{"formula": "hexagonal tantalum digermanide (TaGe₂)", "sg": "P6₂22, No. 180", "case": "ε_biax = +2.25% in the (0001) plane, all other strains zero", "xc": "DFT (PBEsol)", "mean density of states in a window of roughly ±0.2 eV centred on EF [states/eV per atom]": 0.372, "E_strained − E_unstrained [meV/atom]": 17.97, "mean biaxial stress (tension positive) [GPa]": 7.761}